Calculated properties

harmonic transition-state theory on rev-vdW-DF2 run on bond cleavage in CH3OH* yielding CH3O* and H* on the (111) facet of Rh after preadsorption of 1.9 C5H4Et per nm², simulation cell of 1.57 nm² in the surface plane (remark: this method missed its lab check on clean surfaces' barriers; any barrier to entering the layer is left out) finished: log10 of the reaction probability per collision from the gas (300 °C, if the layer doesn't block it) = -3.7
harmonic transition-state theory on optB88-vdW//rev-vdW-DF2 run on RuH2(PF3)4* → RuH(PF3)4* + H* step on Al-terminated RuAl(100) at a CH3 precoverage of 2.5 nm⁻², simulation cell of 1.61 nm² in the surface plane (remark: the same calculation in rev-vdW-DF2 missed its lab check on clean surfaces' barriers; any barrier to entering the layer is left out; only an estimate, as no saddle converged; may be too fast, as any rise to the separated fragments isn't counted) finished: log10 of the reaction probability per collision from the gas (300 °C, if the layer doesn't block it) = 0.0
harmonic transition-state theory on rev-vdW-DF2 run on surface step HCOOH* → HCO* + OH* on Ru (0001) precovered by 1.3 (Cp) per nm², simulation cell of 1.59 nm² in the surface plane (remark: this method missed its lab check on clean surfaces' barriers; any barrier to entering the layer is left out) finished: log10 of the reaction probability per collision from the gas (300 °C, if the layer doesn't block it) = 0.0
harmonic transition-state theory on r2SCAN+rVV10//rev-vdW-DF2 run on MoO2I2* → MoOI2* + O* on Mo(110) with 10.7 × 10¹⁴ O atoms/cm² present beforehand, simulation cell of 1.12 nm² in the surface plane (remark: the same calculation in rev-vdW-DF2 missed its lab check on clean surfaces' barriers; the layer has a lower arrangement that the search missed; the barrier may be far too high, as the path may not begin at the reactant's lowest pose; the layer rearranges into a higher form than its reference, and a lower one may exist) finished: log10 of the reaction probability per collision from the gas (300 °C, if the layer doesn't block it) = 0.0
harmonic transition-state theory on RPBE//rev-vdW-DF2 run on Cl transfer to the surface (SiHCl3* → SiHCl2* + Cl*) on the Si-terminated Mo3Si(110) slab with a preadsorbed Br layer of 7.4 atoms nm⁻², simulation cell of 1.35 nm² in the surface plane (remark: the barrier may be too high, as the path starts above the reactants' lowest state; the layer rearranges into a higher form than its reference, and a lower one may exist; a lower path may have been missed) finished: log10 of the reaction probability per collision from the gas (300 °C, if the layer doesn't block it) = -37.2
harmonic transition-state theory on rev-vdW-DF2 run on reaction Al(N(CH3)2)3* → Al(N(CH3)2)2* + N(CH3)2* on Al/Ni-terminated NiAl(110) precovered with 3.0 (EtCp) per nm², simulation cell of 1.64 nm² in the surface plane (remark: this method missed its lab check on clean surfaces' barriers; the layer rearranges into a higher form than its reference, and a lower one may exist; may be too fast, as any rise to the separated fragments isn't counted) finished: log10 of the reaction probability per collision from the gas (300 °C, if the layer doesn't block it) = -19.2
harmonic transition-state theory on RPBE//rev-vdW-DF2 run on dissociation of adsorbed SiF3N(CH3)2 into SiF2N(CH3)2* and F* on Si-terminated CoSi2(111) (remark: the saddle is mainly another motion than the bond's breaking) finished: log10 of the reaction probability per collision from the gas (300 °C) = -16.6
harmonic transition-state theory on rev-vdW-DF2 run on reaction Cu(hfac)(cod)* → Cu(hfac)* + cod* on Al-terminated θ-CuAl2(001) precovered with 3.8 CH3 per nm², 1.83 nm² cell, cod: 1,5-cyclooctadiene, hfac: hexafluoroacetylacetonate (remark: this method missed its lab check on clean surfaces' barriers; the saddle has no imaginary mode on a rigid slab; the surface itself rearranges; the search may have missed a lower arrangement of the layer; may be too fast, as any rise to the separated fragments isn't counted; further bonds break past the saddle) finished: log10 of the reaction probability per collision from the gas (300 °C, if the layer doesn't block it) = 0.0
harmonic transition-state theory on r2SCAN+rVV10//rev-vdW-DF2 run on Si2H6(ads) → SiH3SiH2(ads) + H(ads) on MoSi2(112) (tetragonal, Si termination, Cl precoverage 4.8 nm⁻²), simulation cell of 1.24 nm² in the surface plane (remark: the same calculation in rev-vdW-DF2 missed its lab check on clean surfaces' barriers; the surface itself rearranges; the layer rearranges into a higher form than its reference, and a lower one may exist; any barrier to entering the layer is left out; only an estimate, as no saddle converged) finished: log10 of the reaction probability per collision from the gas (300 °C, if the layer doesn't block it) = -3.9
harmonic transition-state theory on RPBE//rev-vdW-DF2 run on C54-TiSi2(111) surface step SiHCl3(a) → SiCl3(a) + H(a) (Si-terminated, 8.8 CH3/nm² preadsorbed), simulation cell of 1.36 nm² in the surface plane (remark: the barrier may be too high, as the path starts above the reactants' lowest state; the surface itself rearranges; the layer rearranges into a higher form than its reference, and a lower one may exist; may include a further rebuilding of the surface; a lower path, on which other bonds change too, may exist; the barrier may be too low, as DFT didn't follow the whole path; may be too fast, as any rise to the separated fragments isn't counted) finished: log10 of the reaction probability per collision from the gas (300 °C, if the layer doesn't block it) = -22.3
harmonic transition-state theory on rev-vdW-DF2 run on fragmentation of adsorbed SiH2Cl2 into adsorbed SiHCl2 and one hydrogen adatom on the Si-terminated (112) face of tetragonal WSi2 with silicon predeposited at an areal density of 14.5 atoms/nm², simulation cell of 1.24 nm² in the surface plane (remark: this method missed its lab check on clean surfaces' barriers; the surface itself rearranges; the layer rearranges into a lower form than its reference; the search may have missed a lower arrangement of the layer) finished: log10 of the reaction probability per collision from the gas (300 °C) = -1.6
harmonic transition-state theory on r2SCAN+rVV10//rev-vdW-DF2 run on reaction Ir(MeCp)(cod)* → Ir(cyclo[CCH2CH2CHCHCH2CH2CH])(MeCp)* + H* on Ir(211) precovered with 1.1 (MeCp) per nm², 1.82 nm² cell, cod: 1,5-cyclooctadiene (remark: the same calculation in rev-vdW-DF2 missed its lab check on clean surfaces' barriers; may be too fast, as any rise to the separated fragments isn't counted) finished: log10 of the reaction probability per collision from the gas (300 °C, if the layer doesn't block it) = 0.0
harmonic transition-state theory on RPBE//rev-vdW-DF2 run on SiHCl3* → SiHCl2* + Cl* step on Si-terminated NiSi2(111) at a CO precoverage of 7.8 nm⁻², simulation cell of 1.15 nm² in the surface plane (remark: the layer has a lower arrangement that the search missed; the surface itself rearranges; counts from the reactant's rearranged layer; the top may be too high, as its layer is in a higher form than the reactant's; the layer is metastable; the barrier may be too low, as DFT didn't follow the whole path) finished: log10 of the reaction probability per collision from the gas (300 °C, if the layer doesn't block it) = -13.6
harmonic transition-state theory on RPBE//rev-vdW-DF2 run on the reaction Al(CH3CH(CH2)CH3)3* → Al(CH3CH(CH2)CH3)2* + CH3CH(CH2)CH3* on Al/Sc-terminated Al3Sc(111) precovered with 5.4 I per nm², 2.03 nm² cell (remark: the saddle has no imaginary mode on a rigid slab; any barrier to entering the layer is left out; may be too fast, as any rise to the separated fragments isn't counted) finished: log10 of the reaction probability per collision from the gas (300 °C, if the layer doesn't block it) = -27.6
harmonic transition-state theory on optB88-vdW//rev-vdW-DF2 run on Cl transfer to the surface (SiHCl3* → SiHCl2* + Cl*) on the Si-terminated NbSi2(10-12) slab with a preadsorbed F layer of 11.7 atoms nm⁻², simulation cell of 1.53 nm² in the surface plane (remark: the same calculation in rev-vdW-DF2 missed its lab check on clean surfaces' barriers; the layer has a lower arrangement that the search missed; the barrier may be too high, as the path starts above the reactants' lowest state; the surface itself rearranges; counts from the reactant's rearranged layer; the top may be too high, as its layer is in a higher form than the reactant's; may include a further rebuilding of the surface) finished: log10 of the reaction probability per collision from the gas (300 °C, if the layer doesn't block it) = -13.5
harmonic transition-state theory on RPBE//rev-vdW-DF2 run on the reaction Co(acac)3* → Co(CH3C(O)CHC(CH2)O)(acac)2* + H* on Co/Si-terminated CoSi(100) precovered with 20.5 Co per nm², 1.56 nm² cell, acac: acetylacetonate (remark: may include the slab's own magnetism; may be too fast, as any rise to the separated fragments isn't counted) finished: log10 of the reaction probability per collision from the gas (300 °C) = -21.0